DFT results

Formula & System & Theory & Remark & Infrared intensity (per cell, field normal to the surface) [km/mol] \\
\hline
α-cristobalite SiO2(101) surface with 4.9 single silanol groups per nm² & band of the Si-O stretch of O bonded to Si and Zn (one mode per cell) at the reacting site after the step Zn-O-H* + HfCl4 → Zn-O-HfCl3* + HCl (earlier: ZnMe2 binds at O-H and loses Me as CH4, then H2O replaces the grafted group's Me with OH, releasing CH4), 1.6 nm² cell & PBEsol & not checked against measurements; the product may have lower forms & 140 \\